ωB97X-D3(BJ) run on post-reactive complex in the gas-phase reaction of RuCl2(CO)3 with HI to give RuClI(CO)3 and HCl, singlet finished: H–Cl separation for the bond created by the reaction = 1.34 angstrom, H-Cl Mayer bond order (bond formed by the reaction) = 0.81
ωB97X-D3(BJ) run on transition state for conversion of W(CH3O)Cl4 and CH3OH into W(CH3O)2Cl3 and HCl by homogeneous vapor-phase protonolysis, doublet path finished: bond-forming H···Cl distance = 1.41 angstrom, Mayer's bond order for the nascent hydrogen-chlorine bond = 0.71
ωB97X-D3(BJ) run on transition state for conversion of RhCl3 and HBr into RhBrCl2 and HCl by homogeneous vapor-phase protonolysis, singlet path finished: bond-forming H···Cl distance = 1.39 angstrom, Mayer's bond order for the nascent hydrogen-chlorine bond = 0.70
ωB97X-D3(BJ) run on transition state for conversion of Ti(CH3O)3Cl and CH3OH into Ti(CH3O)4 and HCl by homogeneous vapor-phase protonolysis, singlet path finished: bond-forming H···Cl distance = 1.52 angstrom, Mayer's bond order for the nascent hydrogen-chlorine bond = 0.58